At the HSE06+D3 level, C2Cl4N3P (space group Cmcm) (remark: doubtful) shows an electron effective mass of 4.68 electron masses.
At the BEEF-vdW level, CuAgPO3 (space group Pc) shows an electron effective mass of 1.94 electron masses.
According to HSE06, Fr2NaLiSe2 (space group P-4m2) has an electron effective mass of 0.22 electron masses.
According to PBEsol, Sr2Y2O5 (space group P4/mmm) (on the lattice of Sr2Sc2O5) has an electron effective mass of 0.38 electron masses.
At the PBEsol level, Sc5GaN6 (space group C2/m) (+3% biaxial strain in the (001) plane, other dimensions held) shows an electron effective mass of 0.29 electron masses.
According to vdW-DF3-opt2, C2N2 (space group Pbca) (at 2 GPa) has an electron effective mass of 1.92 electron masses.
According to HSE06, Cs3TaSe4 (space group I-42m) (at 1.5 GPa) has an electron effective mass of 0.81 electron masses.
According to optB88-vdW, IrF3 (space group R-3c) (remark: doubtful) has an electron effective mass of 6.40 electron masses.
At the r2SCAN level, NaGaGeO4 (space group I-4) shows an electron effective mass of 0.41 electron masses.
At the TASK level, Cs2Rb2AgAuP2 (space group C2) (+1.2% shear strain between [010] and [100]) shows an electron effective mass of 0.51 electron masses.
At the HSE06 level, chalcopyrite ZnGeP2 (-0.5% biaxial strain in the (110) plane) shows an electron effective mass of 0.33 electron masses.
According to HSE06+D3, C3H5ClN2Se (space group P21/c) has an electron effective mass of 2.28 electron masses.
According to HLE17, AlGaSe2 (space group Cm) has an electron effective mass of 0.23 electron masses.
According to SOGGA11, Lu2InGa2N5 (space group I4mm) has an electron effective mass of 0.22 electron masses.
According to rev-vdW-DF2, BaB2O3F2 (space group P31m) (remark: doubtful) has an electron effective mass of 0.51 electron masses.
According to r2SCAN, MgZn4S4Te (space group I-4m2) (on the lattice of MgCd4S4Te) has an electron effective mass of 0.15 electron masses.
According to PBEsol, SbGaO3 (space group Cm) has an electron effective mass of 0.45 electron masses.
At the MS-B86bl level, Mg3MoN4 (space group Pmn21) (-0.75% biaxial strain in the (010) plane) (remark: doubtful) shows an electron effective mass of 2.04 electron masses.
According to r2SCAN, Cu2InGaS4 (space group I-42m) (at 3 GPa) has an electron effective mass of 0.14 electron masses.
At the r2SCAN level, ZrTi3O8 (space group Pm) (+2.4% uniaxial strain along [010]) (remark: doubtful) shows an electron effective mass of 4.04 electron masses.
According to HSE06+D3(BJ), C4H12F4O2Se2Sn2 (space group P-1) (at 1.5 GPa) has an electron effective mass of 1.36 electron masses.
At the r²SCAN+D3(BJ) level, C2HCl5 (space group Pnma) (+1.6% uniaxial strain along [001]) shows an electron effective mass of 1.75 electron masses.
According to HISS, NaIBr (space group Cm) (remark: doubtful) has an electron effective mass of 0.35 electron masses.
At the GFN1-xTB (tight binding) level, TiSnPt2S8 (space group C2/m) (-0.8% uniaxial strain along [001]) (remark: doubtful) shows an electron effective mass of 0.88 electron masses.
At the LDA level, CS2 (space group Cmce) (remark: doubtful: it relaxed to a cell whose proportions differ from the given one's by over 8%) shows an electron effective mass of 0.58 electron masses.
At the r²SCAN+D3(BJ) level, ordered SnTe0.25S1.75 (space group P3m1) (-1.5% biaxial strain in the (0001) plane) shows an electron effective mass of 0.44 electron masses.
According to LDA, Ga2SiGeO6 (space group P31m) has an electron effective mass of 0.31 electron masses.
According to r²SCAN+D4, C6H18AlCl3N2 (space group Pnma) (+2% uniaxial strain along [100]) has an electron effective mass of 1.13 electron masses.
At the PBEsol level, Ga2TeSe2 (space group P1) (+2.4% biaxial strain in the (001) plane) shows an electron effective mass of 0.14 electron masses.
According to mBJ, Al6As5Sb (space group Pm) (remark: doubtful) has an electron effective mass of 0.35 electron masses.
At the WC level, an atomically thin sheet of MgCl2 (+0.5% biaxial strain in its plane) (remark: doubtful: the differences between the cells may be largely numerical noise or rounding) shows an electron effective mass of 0.38 electron masses.
At the WC level, Mg2Ti2Ir2InAl (space group P-4m2) (-1% biaxial strain in the (001) plane) (remark: doubtful) shows an electron effective mass of 6.19 electron masses.